DFT results

spinel Y2CdS4 [Fd-3m] | r²SCAN | volume: 25.4 Å^3/atom
Ni2O3 [R-3c] | r²SCAN | largest site-resolved magnetic moment: 0.94 Bohr magnetons | magnetic polarization J: 0.52 T | magnitude of the spin polarisation P at the Fermi energy: 100 % | energy advantage of parallel spin alignment over the best alternative arrangement: 8 meV per magnetic atom
nickel antimonate(1 1 0) [P4_2/mnm] | HSE06, as a correction to r2SCAN+U+rVV10 | HSE06 depth of the valence band maximum below the vacuum level: 9.12 eV | hybrid-functional (HSE06) electron affinity at the most stable facet: 6.23 eV
perovskite ThTaN3 | r2SCAN+rVV10 | net magnetic moment μ: 0.00 μB per atom
Mn3Al2Ge [Cmmm] | r²SCAN | volume: 13.9 Å^3/atom
Hf3N2 [P-3m1] | r²SCAN | ΔEf: -1.51 eV/atom
Ru16GaSi15(3 3 1) [Fm-3m] | r²SCAN | specific surface energy: 2.05 J m⁻²
L10 NiCu | r²SCAN | volume: 10.9 Å^3/atom
inverse spinel zinc orthostannate [Imma] | r2SCAN+rVV10 | volume: 11.5 Å^3/atom
Na15Sn4(1 1 0) [I-43d] | r²SCAN (remark: on the second side of (110), O next to Na, H to Na and Sn) | r2SCAN E_act for H2O_ads dissociation: 0.26 eV | TS energy for H2O bond scission calculated with the r2SCAN meta-GGA: -0.578 eV
La5Al2(1 1 -3) [C2/c] | r²SCAN | specific surface energy: 0.87 J m⁻²
TcFe4 [Fmmm], (012) surface | r²SCAN | work function Φ: 4.17 eV